Computed values

r2SCAN+rVV10 predicts that the (100) facet of Pb3SnTe4 [Pm-3m, No. 221] (terminated by Pb2Te2 over PbSnTe2, from the bulk band edges) has an electron affinity of 3.57 eV.
HSE gives the (001) facet of La2CuS4 [P2_1/c, No. 14] (terminated by S over S and La, from the bulk band edges) an electron affinity of 3.01 eV.
HSE gives the (100) surface of Na2Mg2FeH8 [Pbam] (ending in 2 H over H, from the bulk band edges) an electron affinity of 1.43 eV.
r²SCAN predicts that the (010) facet of ordered Cd0.2Zn0.8Se0.8S0.2 [Imm2, No. 44] (terminated by Zn over Se, Se, Zn and CdS, from the bulk band edges) has an electron affinity of 4.23 eV.